{"compound": "CoNiPt", "space_group": "Imm2", "method": "r2SCAN", "electric field gradient (EFG) Vzz at platinum nuclei [×10²¹ V/m²]": -9.62, "EFG asymmetry (Pt)": 0.89}
{"compound": "TiCr2KO8", "space_group": "C2/m", "method": "HSE06", "largest sphere-integrated Cr moment magnitude [μ_B]": 0.70, "largest sphere-integrated Ti moment magnitude [μ_B]": 0.11}
{"compound": "ZrSiO4", "space_group": "I41/amd", "system": "F-F pair (F_O–F_O)", "method": "HSE06", "remark": "the host may rearrange around F_O–F_O(-1)", "total magnetic moment in charge state -1 [μ_B]": 1}
{"compound": "MgSrSi", "space_group": "Pnma", "system": "Sr self-interstitial", "method": "HSE06", "remark": "further charges may be stable", "charge-state transition level (+2/+1) referenced to the VBM [eV]": 0.32, "charge-state transition level (+2/+1) under the CBM [eV]": 0.03, "charge-state transition level (+1/0) referenced to the VBM [eV]": 0.35, "charge-state transition level (+1/0) under the CBM [eV]": 0.00}